First-principles data

r2SCAN gives chlorine at an interstitial site in monoclinic YAl₃N₄ (space group Cm, no. 8) (alloy with an ordered atomic arrangement) (remark: this charge state isn't settled) a nearest-neighbour Cl–N distance, charge state +1 of 1.72 Å, a nearest-neighbour Cl–N distance, charge state 0 of 2.26 Å and a nearest-neighbour Cl–Al distance, charge state -1 of 2.31 Å.